Simulation summary

Within PBEsol, a neutral S vacancy (site 2 of 3) in Ba2Bi2S5 in C2/m (36-atom cell, from the pure elements) is found to have a formation energy E_f of 2.4 eV.
Within MS1, the point defect V(Cu)^{×} (next to 4 Al, 7 Cu and 3 Ru) in Ru2Cu7Al3 in P3m1 (supercell size: 36 atoms, reference: pure elements) (remark: doubtful: it includes the strain energy of another functional's geometry) is found to have a formation energy E_f of 0.5 eV.
Within r²SCAN, a neutral Se vacancy (site 1 of 4) in HfZr2TaSe8 in C2/m (24-atom cell, from the pure elements) (remark: doubtful: it includes the strain energy of another functional's geometry) is found to have a formation energy E_f of 3.7 eV.
Within MACE-MPA-0 (machine-learned potential), a neutral Cd vacancy (site 3 of 3) in Cd3B2O6 in P-1 (44-atom cell, from the pure elements) is found to have a formation energy E_f of 3.6 eV.
The point defect La(Mg)^{×} (14-fold site) in Mg3La4Ag in P4/mmm (supercell size: 32 atoms, reference: pure elements) was studied in HSE06 (remark: doubtful: it includes the strain energy of another functional's geometry), where its formation energy E_f equals 0.8 eV.
The point defect V(Ca)^{×} in CaAgF3 in R3c (supercell size: 30 atoms, reference: pure elements) was studied in PBEsol, where its formation energy E_f equals 9.1 eV.
Within r²SCAN, the point defect V(Ti)^{×} (site 3 of 4) in Ti9ZnIn2 in P4/mmm (supercell size: 24 atoms, reference: pure elements) is found to have a formation energy E_f of 1.8 eV.
Within r²SCAN+D4, the point defect B(i)^{×} in Ga3BP4 in Amm2 (supercell size: 32 atoms, reference: pure elements) (remark: doubtful: it includes the strain energy of another functional's geometry) is found to have a formation energy E_f of 1.6 eV.